Calculated properties

1. Rb2Ba3RhTa3O13 in Cmcm: r²SCAN+rVV10 E_form -2.93 eV/atom
2. LiMn2Si2Te6 in R-3: r2SCAN E_form -0.44 eV/atom
3. CoRuAl2 in P4/mmm: r2SCAN E_form -0.61 eV/atom
4. AlZr12Sn2RuO32 in Fmm2: r2SCAN E_form -3.23 eV/atom
5. Cs2Cu2SnS4 in Fddd: r²SCAN+rVV10 E_form -0.85 eV/atom
6. CuZnGaSi3S3 in C2/m: r²SCAN+rVV10 E_form -0.49 eV/atom
7. RuVO2F6 in C2: r²SCAN+rVV10 E_form -2.26 eV/atom
8. Sr2SbO2(PO4) in P21: r2SCAN E_form -2.72 eV/atom